Computed values

C on Si's site with added H near the interface of nitrided SiO2 on the polar faces of 4H-SiC (depth 5.8 Å into 4H-SiC measured from interface 1, the (0001) Si face of 4H-SiC facing nitrided SiO2) was studied in HSE06 hybrid DFT (remark: one site in one model), where its net spin moment, q = -1 equals 0.00 μ_B.